Crystal	Symmetry	Case	Functional	Remark	Volume per atom [A^3/atom]
In2GaTeSe2	Cm	-2% uniaxial strain along [100]	rev-vdW-DF2	-	29.9
Sr2TeBr2	R-3m	-	rev-vdW-DF2	-	36.8
CrAl2	P6/mmm	-	r²SCAN	-	13.5
In2MnZnF6	Fm-3m	-3% uniaxial strain along [110]	MACE-MPA-0 (machine-learned potential)	-	15.4
Ag3Au5Al6	Amm2	at 5 GPa	EAM (force field)	-	16.6
La2Co2Ge	R-3m	-	r²SCAN	-	24.5
In3Ga3PSb5	Pmm2	-1.2% biaxial strain in the (001) plane	PET-MAD-S 1.6 (machine-learned potential)	-	24.6
V4W	R-3m	at 1.5 GPa	PET-OMat-S (machine-learned potential)	-	13.9
Ti8FeCo3In4	P1	at 12 GPa	HSE06	-	15.3
CuCdAlSe3	Cm	-	PBEsol	-	23.4
AgIn2AsS2	I-4m2	-	PBEsol	-	25.3
CsRb3Pb2Sb4	Amm2	-	r²SCAN	-	44.4
Ag6Co	R-3	-	r²SCAN	-	16.6
chromium ditelluride	Pnnm	+0.5% biaxial strain in the (001) plane	MACE-MPA-0 (machine-learned potential)	not the ground state	25.9
CaCuAuSn2	P-1	-	PBEsol	-	22.3
Y2V2O7	Fd-3m	at 6 GPa	PBEsol	-	10.9